First-principles data

| Crystal | Symmetry | Case | Theory | Remark | Result | experiment |
|---|---|---|---|---|---|---|
| (11-20) AgCuF6 surface | No. 148 | 13.1 Å thick film | HISS | - | maximum spin magnetic moment on a single atom 1.328 μ_B | - |
| CsRbGd2Se4 | No. 10 | - | GGA-PBEsol | - | maximum spin magnetic moment on a single atom 6.940 μ_B; mixing enthalpy with respect to R-3m RbGdSe2 and R-3m CsGdSe2 4.775 meV per atom | - |
| MoPO4 | No. 63 | - | r²SCAN | not the ground state | maximum spin magnetic moment on a single atom 1.988 μ_B | - |
| CuZn2P2O8 | P-1 | - | GGA-PBEsol | - | maximum spin magnetic moment on a single atom 0.624 μ_B | - |
| FePd9Sn2 | No. 123 | - | HSE | - | maximum spin magnetic moment on a single atom 3.895 μ_B | - |
| (010) BaSrCrO4 surface | No. 11 | 11.5 Å thick film | HSE | - | maximum spin magnetic moment on a single atom 1.613 μ_B | - |
| BaLa2RuO6 | No. 148 | - | GAM | - | maximum spin magnetic moment on a single atom 1.564 μ_B | - |
| NaMnBi | No. 129 | - | PBEsol+SOC | - | maximum spin magnetic moment on a single atom 3.709 μ_B; magnitude of the largest atomic orbital magnetic moment 0.112 μ_B | ordered moment 4.58 μB (PbFCl type, for Mn, extrapolated to 0 K) |